gaseous MoFCl4, name: tetrachlorofluoromolybdenum by binary-encounter-Bethe (BEB) theory on G0W0 levels//ωB97X-D3(BJ) (remark: not checked against measurements) => σ_max (total electron-impact ionization) 19.0 Å², electron energy at the ionization cross section maximum 74 eV
gaseous GaH(NEtMe), name: (ethylmethylamido)hydridogallium by binary-encounter-Bethe (BEB) theory on Hartree-Fock orbitals with an ωB97M-V threshold (remark: this method missed its lab check) => σ_max (total electron-impact ionization) 13.8 Å²
gaseous Ge(OH)(hfac), name: (hexafluoroacetylacetonato)(hydroxo)germanium by binary-encounter-Bethe (BEB) theory on G0W0 levels//ωB97X-D3(BJ) (remark: this method missed its lab check) => σ_max (total electron-impact ionization) 22.9 Å²
gaseous AlH(iPr), name: hydrido(isopropyl)aluminium by binary-encounter-Bethe (BEB) theory on G0W0 levels//ωB97X-D3(BJ) (remark: this method missed its lab check) => σ_max (total electron-impact ionization) 13.3 Å²
gaseous nHexNH2, name: hexylamine by binary-encounter-Bethe (BEB) theory on G0W0 levels//ωB97X-D3(BJ) (remark: this method missed its lab check) => σ_max (total electron-impact ionization) 20.4 Å²
gaseous TeBr4, name: tellurium tetrabromide by binary-encounter-Bethe (BEB) theory on G0W0 levels//ωB97X-D3(BJ) (remark: this method missed its lab check) => σ_max (total electron-impact ionization) 22.5 Å²
gaseous SiMe2, name: dimethylsilicon by binary-encounter-Bethe (BEB) theory on G0W0 levels//ωB97X-D3(BJ) (remark: this method missed its lab check) => σ_max (total electron-impact ionization) 10.6 Å²
gaseous SiF(OMe), name: fluoro(methoxo)silicon by binary-encounter-Bethe (BEB) theory on G0W0 levels//ωB97X-D3(BJ) (remark: this method missed its lab check) => σ_max (total electron-impact ionization) 8.65 Å²